Simulation summary

[DFT-r2SCAN] MgScIrNi in F-43m, cubic, iron substituting for iridium, 1/8 substitution: lattice constant a = 6.229 Å, mean distance from the doped site to its 8 nearest neighbours = 2.665 Å, change in volume per atom = -0.680 %
[DFT-r2SCAN] In2Ga3P5 in C2, monoclinic, cadmium substituting for gallium (site 2 of 2), 16.7% Cd-doped: lattice constant a = 12.73 Å, lattice constant b = 5.670 Å, lattice constant c = 8.969 Å, mean distance from the doped site to its 4 nearest neighbours = 2.529 Å, change in volume per atom = 2.111 %
[DFT-HSE06] BiCuO2 in C2/m, monoclinic: lattice constant a = 3.700 Å, lattice constant c = 17.41 Å, density = 7.353 g/cm³, mean distance to the nearest neighbour = 1.964 Å, mean distance from Bi to its 6 nearest neighbours = 2.393 Å
[DFT-r2SCAN] Ba3In2O6 in I4/mmm, tetragonal, strontium substituting for barium (22-fold site), 1/9 substitution: lattice constant a = 4.195 Å, lattice constant c = 21.56 Å, mean distance from the doped site to its nearest neighbour = 2.465 Å, change in volume per atom = -0.811 %
[r2SCAN+D3(BJ)] hafnium triselenide in P21/m, monoclinic, bismuth substituting for selenium (site 2 of 3), 1/24 substitution: lattice constant a = 5.279 Å, lattice constant b = 3.704 Å, lattice constant c = 9.621 Å, mean distance from the doped site to its nearest neighbour = 2.707 Å, change in volume per atom = -1.170 %
[DFT-r2SCAN] TaMo3S4Se4, nitrogen substituting for sulfur (site 2 of 4) in a sheet, 1/12 substitution: lattice constant a = 3.293 Å, lattice constant b = 11.35 Å, height between the outermost atoms = 3.740 Å, mean distance from the doped site to its 3 nearest neighbours = 1.980 Å, change in area per atom = -0.873 %
[DFT-r2SCAN] MnCo3Ga2 in P-3m1: lattice constant a = 4.027 Å, lattice constant c = 9.893 Å
[DFT-r2SCAN] Sc8As3Te4S in R-3m, rhombohedral: lattice constant a = 7.910 Å, lattice constant c = 19.98 Å
[r2SCAN+rVV10] CaMn2I6 in P-31m, trigonal, tellurium substituting for iodine, 1/18 substitution: lattice constant a = 7.323 Å, lattice constant c = 6.890 Å, mean distance from the doped site to its 3 nearest neighbours = 2.869 Å, change in volume per atom = -0.874 %
[DFT-r2SCAN] CaPtCuGa2 in I-4m2, tetragonal: lattice constant a = 4.182 Å, lattice constant c = 10.40 Å
[DFT-r2SCAN] TiS2 in I41/amd, As substituting for Ti, 1 in 8: lattice constant a = 6.969 Å, lattice constant c = 9.836 Å, mean distance from the doped site to its 6 nearest neighbours = 2.449 Å, change in volume per atom = 1.172 %
[r2SCAN+D3(BJ)] TiMoSSe3 in P-6m2: lattice constant a = 3.353 Å, lattice constant c = 25.31 Å
[DFT-r2SCAN] Ti3Pt in Pm-3n, cubic, iridium substituting for platinum, 25% Ir-doped: lattice constant a = 5.016 Å, mean distance from the doped site to its 12 nearest neighbours = 2.788 Å, change in volume per atom = -0.383 %
[DFT-r2SCAN] Ba2YPdO6 in Fm-3m, cubic, lanthanum substituting for yttrium, 1/4 substitution: lattice constant a = 8.403 Å, mean distance from the doped site to its 6 nearest neighbours = 2.272 Å, change in volume per atom = 2.044 %
[DFT-r2SCAN] TaMn2Ga in P4/mmm, Zn substituting for Ga, 1 in 8: lattice constant a = 4.059 Å, lattice constant c = 3.335 Å, mean distance from the doped site to its 14 nearest neighbours = 2.796 Å, change in volume per atom = 0.118 %
[DFT-PBEsol] VMnGaC in P-3m1, trigonal, zinc substituting for manganese, 1/8 substitution: lattice constant a = 2.894 Å, lattice constant c = 12.49 Å, mean distance from the doped site to its 3 nearest neighbours = 2.136 Å, change in volume per atom = 0.701 %
[DFT-r2SCAN] niobium monosulfide in P-3m1, trigonal, lead substituting for niobium, 1/18 substitution: lattice constant a = 3.348 Å, lattice constant c = 6.694 Å, mean distance from the doped site to its 6 nearest neighbours = 2.765 Å, change in volume per atom = 4.077 %
[DFT-r2SCAN] MgNi2Sb in Fm-3m, cubic, germanium substituting for antimony, 1/8 substitution: lattice constant a = 6.080 Å, mean distance from the doped site to its 8 nearest neighbours = 2.511 Å, change in volume per atom = -1.494 %
[DFT-r2SCAN] V3B3C in Cmcm, orthorhombic: lattice constant a = 3.006 Å, lattice constant b = 26.73 Å, lattice constant c = 2.957 Å, density = 5.515 g/cm³, mean distance to the nearest neighbour = 1.906 Å, shortest distance between two atoms = 1.712 Å
[DFT-PBEsol] CaScAuTe3 in P21/m: lattice constant a = 7.974 Å, lattice constant b = 4.115 Å, lattice constant c = 9.879 Å
[DFT-r2SCAN] Ru2CoAl3 in P-3m1, trigonal: lattice constant a = 4.152 Å, lattice constant c = 5.092 Å
[r2SCAN+D3(BJ)] In2GaTeSe2 in P3m1, trigonal, silicon substituting for gallium (next to 1 In and 3 Se), 16.7% Si-doped: lattice constant a = 4.058 Å, lattice constant c = 25.24 Å, mean distance from the doped site to its 4 nearest neighbours = 2.428 Å, change in volume per atom = 0.751 %
[r2SCAN+rVV10] rhombohedral bismuth(III) selenide in R-3m, rhombohedral: lattice constant a = 4.144 Å, lattice constant c = 29.39 Å; vs measured: a = 4.14, c = 28.59 Å
[DFT-r2SCAN] Sc2SbBi in P63/mmc, Y substituting for Sc, 1 in 16: lattice constant a = 4.224 Å, lattice constant c = 13.88 Å, mean distance from the doped site to its 6 nearest neighbours = 3.069 Å, change in volume per atom = 1.095 %
[DFT-PBEsol] strontium orthogermanate in P21/c, monoclinic, palladium substituting for germanium, 1/4 substitution: lattice constant a = 5.819 Å, lattice constant b = 7.229 Å, lattice constant c = 11.07 Å, mean distance from the doped site to its 4 nearest neighbours = 1.921 Å, change in volume per atom = 1.087 %
[DFT-r2SCAN] Cr3WMo2C6 in P3m1, Mn substituting for Cr (site 2 of 3), 16.7% Mn: lattice constant a = 2.826 Å, lattice constant c = 16.19 Å, mean distance from the doped site to its 6 nearest neighbours = 2.039 Å, change in volume per atom = -0.291 %
[DFT-r2SCAN] VTaO4 in I-4m2, tetragonal, nickel substituting for vanadium, 1/5 substitution: lattice constant a = 3.894 Å, lattice constant c = 9.628 Å, mean distance from the doped site to its 6 nearest neighbours = 2.073 Å, change in volume per atom = 0.247 %
[DFT-PBEsol] BaAgAlH6 in F-43m, cubic: lattice constant a = 7.666 Å
[DFT-HSE06] InGa2PSb2 in Cm, monoclinic: lattice constant a = 14.16 Å, lattice constant b = 4.257 Å, lattice constant c = 6.044 Å, density = 5.311 g/cm³, mean distance to the nearest neighbour = 2.509 Å, β of the conventional cell = 114.9 °
[DFT-r2SCAN] La2Au3Zn4Ga in P-4m2, tetragonal: lattice constant a = 4.340 Å, lattice constant c = 10.85 Å
[DFT-r2SCAN] BeLa3LuS7 in P63, hexagonal, bromine substituting for sulfur (site 1 of 3), 1/14 substitution: lattice constant a = 10.39 Å, lattice constant c = 6.067 Å, mean distance from the doped site to its nearest neighbour = 2.357 Å, change in volume per atom = -0.021 %
[DFT-r2SCAN] Pd5Au6 in C2/m, monoclinic, platinum substituting for palladium (next to 6 Au and 6 Pd), 1/15 substitution: lattice constant a = 8.115 Å, lattice constant b = 10.52 Å, lattice constant c = 4.742 Å, mean distance from the doped site to its 12 nearest neighbours = 2.811 Å, change in volume per atom = 0.049 %